{"compound": "monoclinic BiPTa₂O₄S₄", "space_group": "Cm", "method": "PBEsol", "hole mass (harmonic mean over directions) [m_e]": 1.571}
{"compound": "orthorhombic Pb₂AlNbO₆", "space_group": "Pmm2", "method": "r2SCAN", "hole mass (harmonic mean over directions) [m_e]": 0.478}
{"compound": "tetragonal ZrOS", "space_group": "P4/nmm", "system": "-1.5% biaxial strain in the (001) plane", "method": "PBE", "hole mass (harmonic mean over directions) [m_e]": 0.493, "energy relative to the unstrained cell [meV/atom]": 6.429, "mean in-plane stress, positive in tension [GPa]": -4.934}
{"compound": "cubic BTO", "system": "(001) in-plane biaxial strain of +1%", "method": "PBE", "remark": "doubtful", "hole mass (harmonic mean over directions) [m_e]": 1.185}
{"compound": "trigonal Mg₂HgSeTe₂", "space_group": "P3m1", "method": "r2SCAN", "hole mass (harmonic mean over directions) [m_e]": 0.246}
{"compound": "PbSc2ZrO6", "space_group": "R32", "system": "at 4 GPa", "method": "PBEsol", "hole mass (harmonic mean over directions) [m_e]": 2.564}
{"compound": "rhombohedral ScGaO₃", "space_group": "R3c", "system": "-2% uniaxial strain parallel to [0001]", "method": "GLLB-SC", "remark": "doubtful", "hole mass (harmonic mean over directions) [m_e]": 1.144}
{"compound": "InGaS2", "system": "sheet, -0.5% biaxial strain in its plane", "method": "PBEsol", "remark": "doubtful", "hole mass (harmonic mean over directions) [m_e]": 2.417}
{"compound": "Ge4SSe2Te", "space_group": "Pm", "method": "r2SCAN+rVV10", "hole mass (harmonic mean over directions) [m_e]": 0.883}
{"compound": "hexagonal tungsten sulfoselenide", "space_group": "P6̄m2", "system": "(0001) in-plane biaxial strain of +1.2%", "method": "LDA", "hole mass (harmonic mean over directions) [m_e]": 0.693}
{"compound": "trigonal Pb₃ZnS₂Se₂", "space_group": "P3m1", "method": "LDA", "hole mass (harmonic mean over directions) [m_e]": 0.547}
{"compound": "orthorhombic BaSrZrTiO₆", "space_group": "Pmmm", "system": "-1.6% uniaxial strain parallel to [010]", "method": "PBE", "remark": "doubtful", "hole mass (harmonic mean over directions) [m_e]": 1.312}
{"compound": "alpha-molybdenum ditelluride", "system": "pressure: 1 GPa", "method": "r2SCAN+rVV10", "hole mass (harmonic mean over directions) [m_e]": 1.309}
{"compound": "monoclinic InGa₅Se₄S₂", "space_group": "Cm", "system": "(100) in-plane biaxial strain of +2.4%", "method": "PBE+D3(BJ)", "hole mass (harmonic mean over directions) [m_e]": 0.231, "energy relative to the unstrained cell [meV/atom]": 4.065, "mean in-plane stress, positive in tension [GPa]": 1.056}
{"compound": "tetragonal tantalum nitride", "space_group": "I4₁md", "system": "(001) in-plane biaxial strain of +1%", "method": "r2SCAN", "hole mass (harmonic mean over directions) [m_e]": 0.196, "energy relative to the unstrained cell [meV/atom]": 5.562, "mean in-plane stress, positive in tension [GPa]": 8.345}
{"compound": "monoclinic titanium orthosilicate", "space_group": "P2", "method": "PBEsol", "remark": "doubtful", "hole mass (harmonic mean over directions) [m_e]": 2.165}